Calculated properties

* Ag₅Y (space group F4̄3m, No. 216): r²SCAN 4d-projected electron count per Y site in the occupied bands 2.2, band center ε_4d − EF of occupied Y states -2.23 eV, 4d-projected electron count per Ag site in the occupied bands 9.8, band center ε_4d − EF of occupied Ag states -4.92 eV
* Sn₂IrLa (space group Cmcm, No. 63): r²SCAN 5s-projected electron count per Sn site in the occupied bands 1.4, band center ε_5s − EF of occupied Sn states -7.77 eV, 5p-projected electron count per Sn site in the occupied bands 2.6, band center ε_5p − EF of occupied Sn states -3.24 eV
* Fe₂TmGe₂ (space group I4/mmm, No. 139): r²SCAN 5d-projected electron count per Tm site in the occupied bands 2.3, band center ε_5d − EF of occupied Tm states -2.98 eV, 3d-projected electron count per Fe site in the occupied bands 6.7, band center ε_3d − EF of occupied Fe states -2.79 eV, 4s-projected electron count per Ge site in the occupied bands 1.3, band center ε_4s − EF of occupied Ge states -9.55 eV
* C₂₈H₂₄N₂O₄S₄ (space group P1̄, No. 2): r2SCAN+rVV10 2p-projected electron count per N site in the occupied bands 3.0, occupied N 2p band center relative to the valence band maximum -5.47 eV, 3p-projected electron count per S site in the occupied bands 3.7, occupied S 3p band center relative to the valence band maximum -4.35 eV
* Ga₄LaSr₂ (space group Immm, No. 71): r²SCAN 5d-projected electron count per La site in the occupied bands 1.9, band center ε_5d − EF of occupied La states -1.64 eV, 4f-projected electron count per La site in the occupied bands 0.1, band center ε_4f − EF of occupied La states -1.24 eV, 4s-projected electron count per Ga site in the occupied bands 1.2, band center ε_4s − EF of occupied Ga states -6.07 eV
* Pt₅HfSc₄ (space group P4/mmm, No. 123): r²SCAN 3d-projected electron count per Sc site in the occupied bands 1.8, band center ε_3d − EF of occupied Sc states -3.04 eV, 5d-projected electron count per Hf site in the occupied bands 2.9, band center ε_5d − EF of occupied Hf states -3.74 eV, 5d-projected electron count per Pt site in the occupied bands 9.0, band center ε_5d − EF of occupied Pt states -3.92 eV
* HfKCsO₃ (space group Cmcm, No. 63): r²SCAN 2p-projected electron count per O site in the occupied bands 5.1, occupied O 2p band center relative to the valence band maximum -1.28 eV
* FeNiBaF₇ (space group Cc, No. 9): r2SCAN+U 2p-projected electron count per F site in the occupied bands 5.7, occupied F 2p band center relative to the valence band maximum -3.08 eV
* CuCe₂SbS₅ (space group Ima2, No. 46): r²SCAN 5d-projected electron count per Ce site in the occupied bands 1.7, 4f-projected electron count per Ce site in the occupied bands 1.2, occupied Ce 4f band center relative to the valence band maximum -0.55 eV, 3d-projected electron count per Cu site in the occupied bands 9.7, occupied Cu 3d band center relative to the valence band maximum -2.64 eV, 5s-projected electron count per Sb site in the occupied bands 1.7
* ScCo2Si2 (space group I4/mmm): r²SCAN 3d-projected electron count per Sc site in the occupied bands 1.9, band center ε_3d − EF of occupied Sc states -2.43 eV, 3d-projected electron count per Co site in the occupied bands 8.0, band center ε_3d − EF of occupied Co states -2.18 eV, 3p-projected electron count per Si site in the occupied bands 3.1, band center ε_3p − EF of occupied Si states -3.98 eV
* In₃ZnLa₃ (space group C2/m, No. 12): r²SCAN 5s-projected electron count per In site in the occupied bands 1.2, band center ε_5s − EF of occupied In states -5.37 eV, 5p-projected electron count per In site in the occupied bands 2.4, band center ε_5p − EF of occupied In states -1.52 eV
* Zn₃Ni₂₀B₆ (space group Fm3̄m, No. 225): r²SCAN 3d-projected electron count per Ni site in the occupied bands 8.8, band center ε_3d − EF of occupied Ni states -1.99 eV, 3d-projected electron count per Zn site in the occupied bands 10, band center ε_3d − EF of occupied Zn states -7.13 eV, 2p-projected electron count per B site in the occupied bands 2.8, band center ε_2p − EF of occupied B states -4.69 eV